Calculated properties

ordered Hf0.25Zr0.75C (I4/mmm, #139) by PET-MAD-S 1.6 (machine-learned potential) => cell volume per atom 13.0 Å³/atom
RuCoSi2 (P4/mmm, #123) by DFT (PBEsol) => cell volume per atom 11.4 Å³/atom